Calculated properties

Calculations on a neutral Ge vacancy defect (site 5 of 6) in Ge3Sn (Pmn21) (32-atom cell, Sn-rich growth conditions) with r²SCAN+D3(BJ)-ATM yield a defect formation enthalpy ΔH_f of 1.87 eV.

Calculations on a neutral W vacancy defect in S4VW (P-6m2) (24-atom cell, μ_i = μ_i(pure element)) with DFT-LDA (remark: doubtful: it includes the strain energy of another functional's geometry) yield a defect formation enthalpy ΔH_f of 6.55 eV.

Calculations on a neutral interstitial F atom in Ga4NP3 (P-43m) (32-atom cell, μ_i = μ_i(pure element)) with WC (remark: doubtful: it includes the strain energy of another functional's geometry) yield a defect formation enthalpy ΔH_f of -1.65 eV.

With DFT (PBEsol), we obtain for a neutral Ni vacancy defect in CoNi3Si8 (Pm-3m) (24-atom cell, μ_i = μ_i(pure element)) a defect formation enthalpy ΔH_f of 2.61 eV.

Calculations on a neutral O vacancy (site 2 of 4) in Sn3GeO8 (P2/m) (24-atom cell, from the pure elements) with SevenNet-l3i5+D3(BJ) (machine-learned potential) yield a defect formation enthalpy ΔH_f of 4.14 eV.

With PET-MAD-S 1.6 (machine-learned potential), we obtain for a neutral Al vacancy defect (site 1 of 4) in Al7Cu (Pmmm) (32-atom cell, Al-rich growth conditions) a defect formation enthalpy ΔH_f of 0.68 eV.

Calculations on a neutral Sb-on-Te antisite defect (3-fold site) in a sheet of AsSSbTe2 (biaxial strain ε_∥ = +1.6%, cell size 35 atoms, pure-element references) with DFT (PBE) yield a defect formation enthalpy ΔH_f of 0.39 eV.

Calculations on a neutral Si-on-Ge antisite defect (next to 3 C and 1 Si) in CGe2Si (P3m1) (36-atom cell, μ_i = μ_i(pure element)) with DFT (PBE) yield a defect formation enthalpy ΔH_f of -0.36 eV.

Calculations on a neutral Hf vacancy defect (next to 5 C and 1 N) in C2Hf2NTi (I4mm) (30-atom cell, μ_i = μ_i(pure element)) with DFT (PBEsol) yield a defect formation enthalpy ΔH_f of 7.79 eV.

With rVV10, we obtain for a neutral Si vacancy (site 3 of 9) in GeSi3 (Pm) (24-atom cell, Si-rich) (remark: doubtful: it includes the strain energy of another functional's geometry) a defect formation enthalpy ΔH_f of 2.40 eV.

With DFT-LDA, we obtain for a neutral Bi-on-Sc antisite defect in a sheet of BiGeScTe4 (28-atom cell, μ_i = μ_i(pure element)) (remark: doubtful: it includes the strain energy of another functional's geometry) a defect formation enthalpy ΔH_f of 2.39 eV.

With DFT (PBEsol), we obtain for a neutral Te vacancy defect (site 1 of 4) in Ge4SeSnTe4 (Cm) (30-atom cell, μ_i = μ_i(pure element)) (remark: doubtful: it includes the strain energy of another functional's geometry) a defect formation enthalpy ΔH_f of 2.77 eV.

With DFT (PBE), we obtain for a neutral Zn vacancy defect in N2SiZn (P3m1) (36-atom cell, μ_i = μ_i(pure element)) a defect formation enthalpy ΔH_f of 3.06 eV.

Calculations on a neutral interstitial H atom in α-Cr2O3 (40-atom cell, Cr-rich growth conditions) with DFT (PBEsol) yield a defect formation enthalpy ΔH_f of 1.67 eV.

Calculations on a neutral O vacancy defect in corundum-type O3Rh2 (40-atom cell, Rh-rich growth conditions) with SevenNet-0 (machine-learned potential) yield a defect formation enthalpy ΔH_f of 1.74 eV.

With PET-OMat-S (machine-learned potential), we obtain for a neutral Ga vacancy in In3GaN3As (P3m1) (32-atom cell, from the pure elements) a defect formation enthalpy ΔH_f of 3.02 eV.